{"compound": "V₅NbC₂N₄", "space_group": "Amm2", "method": "MACE-MPA-0 (machine-learned potential)", "ΔEf [eV atom⁻¹]": -0.54}